The band of the symmetric Si-Cl stretch of Cl bonded to Si (mixed with the skeletal bend at Si bonded to C, two Cl and N; one mode per cell) at the reacting site after the step N-H* + Si(nPr)Cl3 → N-Si(nPr)Cl2* + HCl on β-Si₃N₄(0001) with NH₂ and NH coverages of 6.0 and 6.0 nm⁻² (in-plane cell area of 1.5 nm²) was studied in rev-vdW-DF2 (remark: such values missed their lab check in r2SCAN+rVV10; the product may have lower forms; less sure, as it couples to atoms that were held), where its harmonic frequency equals 469 cm^-1. The Fᵢ–Al_Si complex in 4H-silicon carbide (4H polytype, charge 0, Cs symmetry, local vibrational mode: the 3rd highest of 4, mostly of atoms other than the defect's F and Al, in a phonon gap) was studied in PBEsol at r²SCAN's lattice (remark: its lab check passed, but had no case like this), where its harmonic vibrational frequency equals 694 cm^-1.